Computed values

At the r2SCAN+D3(BJ) level, ordered Hf₀.₅Ti₀.₅Br₃ (space group P3̄1m) (remark: doubtful: the k-mesh, or the interpolation on it, may be too coarse) shows a largest spin moment on one atom of 0.619 μB.